* AlMo4Se8 (space group R3m, #160): SCAN (remark: doubtful: it includes the strain energy of another functional's geometry) energy relative to the F-43m phase -9.96 meV per atom
* α-Ga: LDA mean density of states in a window of roughly ±0.2 eV centred on E_F 0.228 states/eV per atom
* Cd5ZnO6 (space group P-3m1), at 5 GPa: MACE-MPA-0+D3(BJ) (machine-learned potential) average volume per atom 12 Å³/atom
* Sr2MgWO6 (space group I4/m), -3% biaxial strain in the (001) plane: GGA-PBE E_strained − E_unstrained 17.51 meV per atom, average in-plane stress (σ_xx + σ_yy)/2 (tensile > 0) -7.386 GPa